Simulation summary

Crystal; Symmetry; Case; Functional; Remark; Result
Cl4ErNa(001) surface; P2/c; 10.2 Å film; DFT-PBEsol; -; "average distance from each atom to its closest neighbor 2.570 Å; height difference between the highest and lowest nuclei in the film 9.204 Å; minimum interatomic distance 2.489 Å"
Al3Pt4Zn(100) surface; I4/mmm; 4.0 Å film; DFT-r2SCAN; -; "average distance from each atom to its closest neighbor 2.516 Å; height difference between the highest and lowest nuclei in the film 2.519 Å; minimum interatomic distance 2.476 Å"
MgNiSc; -; (001)-oriented film, about 8 Å thick (on the ordered crystal's own axes), with Zn for the outermost Mg; DFT-PBEsol; -; "average distance from each atom to its closest neighbor 2.513 Å; out-of-plane distance between the outermost atoms 5.588 Å; nearest-neighbour distance from a substitution site to the rest of the slab 2.458 Å"
Cu3Pt(0001) surface; P63/mmc; 10.6 Å film; DFT-r2SCAN; -; "average distance from each atom to its closest neighbor 2.571 Å; height difference between the highest and lowest nuclei in the film 8.460 Å; minimum interatomic distance 2.558 Å"
Ni2ScZr(110) surface; Fm-3m; 4.5 Å film; DFT-r2SCAN; -; "average distance from each atom to its closest neighbor 2.505 Å; height difference between the highest and lowest nuclei in the film 2.580 Å; minimum interatomic distance 2.501 Å"
AuZn2Zr(110) surface; F-43m; 6.8 Å film; DFT-r2SCAN; -; "average distance from each atom to its closest neighbor 2.693 Å; height difference between the highest and lowest nuclei in the film 5.532 Å; minimum interatomic distance 2.660 Å"
HfS3Se3Zr2; Cm; isolated sheet, 1 layer; r2SCAN+D3(BJ); -; "average distance from each atom to its closest neighbor 2.591 Å; out-of-plane distance between the outermost atoms 3.016 Å; a 3.720 Å; b 19.32 Å"
BiClO2Sr(010) surface; P21/m; 8.4 Å film; DFT-HSE06; -; "average distance from each atom to its closest neighbor 2.313 Å; height difference between the highest and lowest nuclei in the film 6.409 Å; minimum interatomic distance 2.025 Å"
Co3Ir2(110) surface; I4/mmm; 7.5 Å film; DFT-PBEsol; -; "average distance from each atom to its closest neighbor 2.401 Å; height difference between the highest and lowest nuclei in the film 5.559 Å; minimum interatomic distance 2.327 Å"
AlNV2(11-20) surface; R-3m; 4.3 Å film; DFT-r2SCAN; -; "average distance from each atom to its closest neighbor 2.094 Å; height difference between the highest and lowest nuclei in the film 2.934 Å; minimum interatomic distance 1.869 Å"
AlNaSi(100) surface; P4/nmm; 6.2 Å film; DFT-r2SCAN; -; "average distance from each atom to its closest neighbor 2.701 Å; height difference between the highest and lowest nuclei in the film 4.429 Å; minimum interatomic distance 2.430 Å"
Ti5Cr; Cmmm; (100) surface, 8.9 Å film; DFT-r2SCAN; -; "average distance from each atom to its closest neighbor 2.563 Å; height difference between the highest and lowest nuclei in the film 6.980 Å; minimum interatomic distance 2.369 Å"
NbMn4P2; P42/mnm; (100) surface, 6.7 Å film; DFT-PBEsol; doubtful; "average distance from each atom to its closest neighbor 2.338 Å; height difference between the highest and lowest nuclei in the film 6.059 Å; minimum interatomic distance 2.251 Å"
Ir3Co; R-3m; (11-20) surface, 6.7 Å film; DFT-PBEsol; -; "average distance from each atom to its closest neighbor 2.505 Å; height difference between the highest and lowest nuclei in the film 5.159 Å; minimum interatomic distance 2.427 Å"
TaCo4Al5; P4/mmm; (101) surface, 11.1 Å film; DFT-r2SCAN; -; "average distance from each atom to its closest neighbor 2.423 Å; height difference between the highest and lowest nuclei in the film 10.33 Å; minimum interatomic distance 2.310 Å"
HfMo2N3(10-10) surface; P6322; 4.3 Å film; DFT-r2SCAN; -; "average distance from each atom to its closest neighbor 2.070 Å; height difference between the highest and lowest nuclei in the film 2.865 Å; minimum interatomic distance 2.040 Å"